Calculated properties

* HCOOH* → CHOH* + O* on Ir(211) at a MeCp precoverage of 1.6 nm⁻², 1.82 nm² cell: optB88-vdW//rev-vdW-DF2 (remark: the same calculation in rev-vdW-DF2 missed its lab check on clean surfaces' barriers; any barrier to entering the layer is left out) energy of the activated complex relative to the reactant in the gas phase -0.55 eV
* the reaction MoO2I2* → MoOI2* + O* on Mo(321) precovered with 7.2 CH3 per nm², 1.11 nm² cell: rev-vdW-DF2 (remark: this method missed its lab check on clean surfaces' barriers; the saddle has no imaginary mode on a rigid slab; the layer rearranges into a higher form than its reference, and a lower one may exist; the search may have missed a lower arrangement of the layer) energy of the activated complex relative to the reactant in the gas phase -3.29 eV, ΔETS relative to the clean surface (gas-phase reference for both) 3.58 eV
* the reaction Rh(acac)(cod)* → Rh(cyclo[CH2CH2CHCHCH2CHCHCH])(acac)* + H* on Rh(211) precovered with 5.6 Al per nm², 1.78 nm² cell, acac: acetylacetonate, cod: 1,5-cyclooctadiene: optB88-vdW//rev-vdW-DF2 (remark: the same calculation in rev-vdW-DF2 missed its lab check on clean surfaces' barriers) energy of the activated complex relative to the reactant in the gas phase -1.89 eV
* reaction Ru(Me-amd)2(CO)2* → Ru(CH3NC(CH3)NCH2)(Me-amd)(CO)2* + H* on Ru(0001) precovered with 4.4 C2H5 per nm², 1.59 nm² cell, Me-amd: N,N'-dimethylacetamidinate: RPBE//rev-vdW-DF2 (remark: the layer rearranges into a higher form than its reference, and a lower one may exist; the search may have missed a lower arrangement of the layer) energy of the activated complex relative to the reactant in the gas phase 3.21 eV